Calculated properties

RPBE//r2SCAN+rVV10 run on wurtzite ZnO(0001), hydroxylated (5.6 bridging OH nm⁻²), after HF uptake of 0.9 nm⁻², surface unit cell of 1.08 nm² (remark: a rebuilt layer, which a real surface needn't reach; the polar slab has an unscreened field) finished: modification-induced vacuum level shift, measured against the potential deep inside the slab = 0.94 eV
r2SCAN+rVV10 run on Si0.5Ge0.5(100), with OH on each dimer's Si and H on its Ge, on alternate sides of the row, after replacing 0.8 OH per nm² by Cl, surface unit cell of 1.23 nm² (remark: one random arrangement of the alloy; this method missed its lab check on level shifts) finished: modification-induced vacuum level shift, measured against the potential deep inside the slab = 0.54 eV
RPBE//r2SCAN+rVV10 run on initially bare α-Al2O3(0001), after replacing 2.9 O per nm² by 2 Cl each, 1.37 nm² cell finished: modification-induced vacuum level shift, measured against the potential deep inside the slab = 2.61 eV
RPBE//r2SCAN+rVV10 run on O-covered Ge(100) at 9.4 O atoms/nm², starting from the clean p(2×2) buckled-dimer surface, surface unit cell of 1.28 nm² (remark: a rebuilt layer, which a real surface needn't reach; r2SCAN+rVV10 missed its lab check on level shifts) finished: modification-induced vacuum level shift, measured against the potential deep inside the slab = 0.62 eV
RPBE//r2SCAN+rVV10 run on initially bare C-type (bixbyite) Y2O3(111) after HF adsorption to a surface coverage of 6.2 per square nanometer, surface unit cell of 1.94 nm² (remark: a rebuilt layer, which a real surface needn't reach) finished: modification-induced vacuum level shift, measured against the potential deep inside the slab = -1.06 eV
rev-vdW-DF2//r2SCAN+rVV10 run on initially clean GaN(10-10) with 1.0 adsorbed HCl molecules per nm², surface unit cell of 0.99 nm² finished: modification-induced vacuum level shift, measured against the potential deep inside the slab = 0.42 eV
RPBE//r2SCAN+rVV10 run on clean AlN(10-10) surface after uptake of 2.2 Cl atoms/nm², surface unit cell of 0.93 nm² finished: modification-induced vacuum level shift, measured against the potential deep inside the slab = 0.58 eV
HSE06//r2SCAN+rVV10 run on initially bare amorphous HfO2 slab with 0.8 O/nm² removed and 2 Cl added in place of each, surface unit cell of 1.20 nm² (remark: one patch of a glass that a learned potential made) finished: modification-induced vacuum level shift, measured against the potential deep inside the slab = 0.52 eV
RPBE//r2SCAN+rVV10 run on a rearranged form of hydroxylated hexagonal La2O3(0001), with OH, after replacing 7.5 OH per nm² by F, 1.20 nm² cell finished: modification-induced vacuum level shift, measured against the potential deep inside the slab = 1.03 eV
rev-vdW-DF2//r2SCAN+rVV10 run on initially bare amorphous InGaZnO4, after adsorbing 1.7 HF per nm², 1.16 nm² cell (remark: a rebuilt layer, which a real surface needn't reach; one patch of a glass that a learned potential made) finished: modification-induced vacuum level shift, measured against the potential deep inside the slab = -0.47 eV
RPBE//r2SCAN+rVV10 run on initially bare diamond(100), with symmetric dimers (2×1), after adsorbing 23.7 F per nm², 1.01 nm² cell (remark: a rebuilt layer, which a real surface needn't reach; r2SCAN+rVV10 missed its lab check on level shifts; r2SCAN+rVV10's magnetism here may be an artefact) finished: modification-induced vacuum level shift, measured against the potential deep inside the slab = 1.60 eV
rev-vdW-DF2//r2SCAN+rVV10 run on restructured a-SiO2 with OH groups after adsorption of 0.7 HCl molecules per nm², surface unit cell of 1.45 nm² (remark: one patch of a glass that a learned potential made) finished: modification-induced vacuum level shift, measured against the potential deep inside the slab = 0.28 eV